| crystal | symmetry | functional | formation energy from the elements [eV atom⁻¹] |
|---|---|---|---|
| monoclinic MgGa2Te2Se2 | C2, no. 5 | r²SCAN+rVV10 | -0.74 |
| monoclinic Tb4As2Se3 | Cm, no. 8 | r²SCANh | -2.06 |
| triclinic K6LiAl3Ge2O12 | P1, no. 1 | DFT (r2SCAN) | -2.37 |
| hexagonal SnNbS2 | P6_3/mmc, no. 194 | DFT (r2SCAN) | -0.98 |
| monoclinic Cs3Bi2(PO4)3 | C2/c, no. 15 | DFT (r2SCAN) | -2.19 |
| hexagonal ordered KTa0.5Nb0.5Te2 | P-6m2, no. 187 | r²SCAN+rVV10 | -0.71 |
| L12 LuPt3 | - | DFT (r2SCAN) | -1.12 |
| tetragonal Bi2GeTeO8 | I-4, no. 82 | DFT (r2SCAN) | -1.30 |
| monoclinic CaNi9Rh3Ge2As5 | Pm, no. 6 | DFT (r2SCAN) | -0.43 |
| orthorhombic Co2PdPt2 | Cmmm, no. 65 | DFT (r2SCAN) | -0.11 |
| triclinic MgAl2Si10O24 | P1, no. 1 | DFT (r2SCAN) | -2.98 |
| La3Pd2Ga | Cmcm | DFT (r2SCAN) | -0.78 |